Simulation summary

With LDA, we obtain for monoclinic Cd2Cl4I2Mn (C2/m, No. 12) an electron band mass of 0.42 m_e.